First-principles data

r²SCAN on HSE06 geometries predicts that As on Al's site in alpha-Al2O3 (R-3c) (charge +1, spin 1/2, about C3 symmetry, nucleus: O with 3 Al at 1.87 to 1.99 Å and 1 As at 1.93 Å, 1.93 Å from the atom with the most spin, mean of 3 alike) (remark: this charge is never the stable one) has a quadrupole coupling eQVzz/h of ¹⁷O of -4.30 MHz and a net spin on the atom (in its Voronoi cell) of 0.137 electrons.

r²SCAN on HSE06 geometries predicts that interstitial Au (Au<sub>i</sub>) in low quartz (SiO<sub>2</sub>) (charge 0, spin 1/2, about C1 symmetry, nucleus: O with 2 Si at 1.61 to 1.62 Å, 3.1 Å from the atom with the most spin) (remark: this charge is never the stable one) has a quadrupole coupling eQVzz/h of ¹⁷O of -5.29 MHz and a net spin on the atom (in its Voronoi cell) of 0.019 electrons.

r²SCAN on HSE06 geometries gives a Zn–H defect pair (Zn<sub>Ga</sub>–H<sub>i</sub>) in monoclinic indium gallium zinc oxide (InGaZnO<sub>4</sub>) (P2/m, monoclinic) (Ga and Zn ordered in rows, charge +1, spin 1/2, about C1 symmetry, nucleus: O with 1 Ga at 1.94 Å and 2 Zn at 2.05 to 2.06 Å, with the most spin) a quadrupole coupling eQVzz/h of ¹⁷O of -5.35 MHz and a net spin on the atom (in its Voronoi cell) of 0.469 electrons.

r²SCAN on HSE06 geometries predicts that Al on Hf's site next to interstitial F in monoclinic HfO2 (P21/c) (charge -1, spin 1/2, about C1 symmetry, nucleus: O with 1 O at 2.07 Å and 3 Hf at 2.08 to 2.16 Å, 2.07 Å from the atom with the most spin) (remark: this charge is never the stable one) has a quadrupole coupling eQVzz/h of ¹⁷O of -3.97 MHz and a net spin on the atom (in its Voronoi cell) of 0.356 electrons.

r²SCAN on HSE06 geometries gives the O self-interstitial (O<sub>i</sub>) in beta-Ga<sub>2</sub>O<sub>3</sub> (charge -1, spin 1/2, about Ci symmetry, nucleus: O with 3 Ga at 1.81 to 1.95 Å, 4.59 Å from the atom with the most spin, mean of 2 alike) (remark: this charge is never the stable one) a quadrupole coupling eQVzz/h of ¹⁷O of 6.34 MHz and a net spin on the atom (in its Voronoi cell) of 0.012 electrons.

r²SCAN on HSE06 geometries gives a vacant Hf site (Va<sub>Hf</sub>) in zircon-type HfSiO<sub>4</sub> (charge -3, spin 1/2, about Cs symmetry, nucleus: O with 1 Si at 1.61 Å and 2 Hf at 2.13 to 2.30 Å, 2.74 Å from the atom with the most spin, mean of 2 alike) (remark: this charge is never the stable one; the sign means little, as η is near 1) a quadrupole coupling eQVzz/h of ¹⁷O of -2.56 MHz.